## BaFeSi4O10 (P4/ncc)
rev-vdW-DF2 results
enthalpy of formation: -2.7 eV/atom

## gamma'-MoC
RPBE results
average volume per atom: 11 Å^3/atom